Computed values

Ir(hfac)(CO)₂(ads) → Ir(CF₃C(O)CC(CF₃)O)(CO)₂(ads) + H(ads) on Ir(211) bearing 7.7 NH per square nanometre, 1.82 nm² cell, hfac: hexafluoroacetylacetonate | rev-vdW-DF2 (remark: the barrier may be far too high, as the path may not begin at the reactant's lowest pose) | d_TS(C-H), breaking bond 1.44 Å | imaginary frequency of the transition state (magnitude, rigid slab) 1010 cm^-1 | net charge on the adsorbate at the saddle point (Bader partitioning) -1.21 e | ΔZPE‡ (forward) -0.24 eV
clean NbN(100) surface after uptake of 20.6 H atoms/nm², 0.78 nm² cell | r²SCAN+rVV10 (remark: a rebuilt layer, which a real surface needn't reach) | initial mean Bader charge on lifted surface N with 3 bonds to added H -1.72 e | mean Bader charge after the modification, lifted surface N bonded to 3 H of the added atoms -1.17 e | average length of the intact N–Nb back bonds before surface modification (lifted surface N bonded to 3 added H) 2.210 Å | average post-modification N–Nb bond distance over the unbroken backbonds of lifted surface N coordinated to 3 added H 2.336 Å
tetragonal rutile stannic oxide, substitutional In on the Sn site, charge +1, spin 1, about C2v symmetry, nucleus: Sn with 6 O at 2.01 to 2.18 Å, 2.18 Å from the atom with the most spin, mean of 2 alike | PBEsol on HSE06 geometries (remark: not a gapped ground state in this method) | Voronoi spin population of the atom -0.006 electrons
bare monoclinic HfO2(001), O atom (bonded to H and O, and to Hf of the surface) of intact adsorbed H2O2, coverage 0.95 per nm² | r²SCAN on r²SCAN+rVV10 geometries (remark: the surface is metastable, as it has a lower form; at best metastable, as a reacted form is lower; a bond of the surface opens) | Bader charge on O in the ground state -0.79 e